{"compound": "Co5Ge", "space_group": "No. 65", "system": "neutral oxygen interstitial defect (O_{i}), supercell of 36 atoms", "method": "DFT (r2SCAN)", "density of states within about 0.4 eV of the Fermi level [states/eV per atom]": 0.716, "spin polarisation near the Fermi level [%]": -58.78, "net spin moment of the cell [μB]": 51.05, "largest spin moment on one atom [μB]": 1.968}
{"compound": "SrAg4In8", "space_group": "No. 12", "system": "neutral indium antisite on the silver site (InAg), 26-atom host supercell, chemical potentials taken from the elemental phases", "method": "DFT (PBEsol)", "defect formation energy [eV]": 0.58}
{"compound": "NaAuSe2", "space_group": "No. 14", "system": "(010) surface, d_slab = 16.7 Å", "method": "vdW-DF3-opt2", "remark": "doubtful: it includes the strain energy of another functional's geometry", "surface energy [J/m²]": 0.78}
{"compound": "Na4GaI5", "space_group": "C2/m", "method": "vdW-DF2", "hole mass (harmonic mean over directions) [m_e]": 1.134}
{"compound": "Sc5AuAl4", "space_group": "No. 123", "system": "(101) surface, d_slab = 9.9 Å", "method": "DFT (PBEsol)", "surface energy [J/m²]": 1.64}
{"compound": "SrTaF7", "space_group": "No. 11", "system": "(010) surface, d_slab = 7.2 Å", "method": "hybrid DFT (HSE06)", "ionization potential [eV]": 10.97}
{"compound": "CaMnF6", "space_group": "No. 12", "system": "(010) surface, d_slab = 11.4 Å", "method": "DFT (r2SCAN)", "surface energy [J/m²]": 0.62}
{"compound": "Zr3V3C", "space_group": "No. 227", "system": "silicon incorporated on the carbon sublattice (Si_{C}), 1 out of 4", "method": "DFT (PBEsol)", "density of states within about 0.4 eV of the Fermi level [states/eV per atom]": 1.219}